thermal ALD of Ir on Ir(111) from Ir(EtCp)(CO)2, then CH3CH(CH3)OH, doses: 10 Pa for 2 s then 100 Pa for 10 s, with 5 s purges by a mean-field microkinetic model on RPBE//rev-vdW-DF2 (worse than guessing on published processes) (remark: this model missed its lab check; the precursor already loosens a ligand as it lands; the model has no sink for the precursor's carbon, so any that stays limits growth; no growth of Ir, with solid C favoured; that may be false, as this functional puts deposition too far uphill) -> net Ir growth per cycle (200 °C) 0.00 atoms/nm²